* AgCo4Pd3 (R-3m, rhombohedral): PBE net magnetic moment 1.0 μB/atom
* nickel (Ni), (111)-oriented slab, ~10 Å thick, outermost Ni replaced by Co: PBE net magnetic moment 1.1 μB/atom
* CoAg (P-6m2), (11-20) surface, 6.7 Å film: r²SCAN net magnetic moment 0.9 μB/atom
* W, (110) film, about 11 Å thick, with Ti for the outermost W: LDA net magnetic moment 0.0 μB/atom
* Cd2MnS3(0 1 0) surface (Imm2, orthorhombic), 18.1 Å thick film: PBE+U net magnetic moment 0.8 μB/atom
* CoFe (R-3m), (11-20) surface, 7.6 Å film: PBE net magnetic moment 2.2 μB/atom
* O3-potassium chromium disulfide(11-20) surface, 7.2 Å thick film: r²SCAN net magnetic moment 0.8 μB/atom
* Cl8MnNa6 (Fm-3m, cubic): PBE+rVV10L+U net magnetic moment 0.3 μB/atom